DFT results

## CaRhPd2B (P4/mmm)
r²SCAN results
free-carrier plasma frequency: 2.69 eV
rms electron group velocity at E_F: 5.31 ×10⁵ m/s
ρλ: 44.3 ×10⁻¹⁶ Ω m²
smallest principal plasma frequency: 2.51 eV
largest principal plasma frequency: 3.02 eV
electrical resistivity times electron mean free path (ρ·λ) for transport along the best axis: 36.2 ×10⁻¹⁶ Ω m²

## MnCu6Ge2 (C2/m)
r²SCAN results
free-carrier plasma frequency: 4.24 eV
rms electron group velocity at E_F: 5.42 ×10⁵ m/s
ρλ: 16.1 ×10⁻¹⁶ Ω m²
smallest principal plasma frequency: 3.77 eV
largest principal plasma frequency: 4.76 eV
electrical resistivity times electron mean free path (ρ·λ) for transport along the best axis: 13.5 ×10⁻¹⁶ Ω m²

## SnTaTe2 (P63/mmc)
r2SCAN+rVV10 results
free-carrier plasma frequency: 3.52 eV
rms electron group velocity at E_F: 5.18 ×10⁵ m/s
ρλ: 25.1 ×10⁻¹⁶ Ω m²
smallest principal plasma frequency: 1.96 eV
largest principal plasma frequency: 4.08 eV
electrical resistivity times electron mean free path (ρ·λ) for transport along the best axis: 20.1 ×10⁻¹⁶ Ω m²

## CoAuTe4 (P2/m)
r2SCAN+rVV10 results
free-carrier plasma frequency: 2.26 eV
rms electron group velocity at E_F: 4.48 ×10⁵ m/s
ρλ: 46.8 ×10⁻¹⁶ Ω m²
smallest principal plasma frequency: 1.61 eV
largest principal plasma frequency: 2.62 eV
electrical resistivity times electron mean free path (ρ·λ) for transport along the best axis: 36.7 ×10⁻¹⁶ Ω m²

## BaSrPt4 (F-43m)
r²SCAN results
free-carrier plasma frequency: 3.89 eV
rms electron group velocity at E_F: 4.45 ×10⁵ m/s
ρλ: 15.5 ×10⁻¹⁶ Ω m²

## Sr2CuZnGa2 (Ibam)
r²SCAN results
free-carrier plasma frequency: 3.72 eV
rms electron group velocity at E_F: 5.05 ×10⁵ m/s
ρλ: 18.9 ×10⁻¹⁶ Ω m²
smallest principal plasma frequency: 1.51 eV
largest principal plasma frequency: 4.55 eV
electrical resistivity times electron mean free path (ρ·λ) for transport along the best axis: 12.8 ×10⁻¹⁶ Ω m²

## CaMg4Ir (Pmma)
r²SCAN results
free-carrier plasma frequency: 3.84 eV
rms electron group velocity at E_F: 5.03 ×10⁵ m/s
ρλ: 18.7 ×10⁻¹⁶ Ω m²
smallest principal plasma frequency: 2.92 eV
largest principal plasma frequency: 4.28 eV
electrical resistivity times electron mean free path (ρ·λ) for transport along the best axis: 15.5 ×10⁻¹⁶ Ω m²

## TmRh4Ge2 (Pnma)
r²SCAN results
free-carrier plasma frequency: 2.04 eV
rms electron group velocity at E_F: 2.57 ×10⁵ m/s
ρλ: 32.5 ×10⁻¹⁶ Ω m²
smallest principal plasma frequency: 1.50 eV
largest principal plasma frequency: 2.75 eV
electrical resistivity times electron mean free path (ρ·λ) for transport along the best axis: 18.4 ×10⁻¹⁶ Ω m²